Compound & Space group & System & Theory & Result & measured \\
\hline
tetragonal ZrO2(100) surface & P4_2/nmc & t_film = 9.1 Å & r²SCAN+rVV10 & EA 1.98 eV & ZrO2 (phase not stated): electron affinity = 2.5 eV \\
tetragonal Nb4K2RbCsO12 & I4/mmm & - & DFT (PBEsol) & shear modulus (VRH average) 118.8 GPa; Young's modulus (Voigt–Reuss–Hill average) 294.0 GPa; Γ-point frequency of the computational cell's topmost phonon branch 799.9 cm⁻¹; Poisson's ratio (Hill) 0.238; longitudinal acoustic velocity (polycrystalline average) 7.939 km s⁻¹; polycrystalline shear wave velocity 4.657 km s⁻¹ & - \\
rhombohedral GaAlTi2O6 & R3 & - & MACE-MPA-0 (machine-learned potential) & bulk elastic modulus 180 GPa & - \\
triclinic Al2GaInN4 & P1 & - & SevenNet-l3i5+D3(BJ) (machine-learned potential) & formation energy per atom -0.87 eV atom⁻¹ & - \\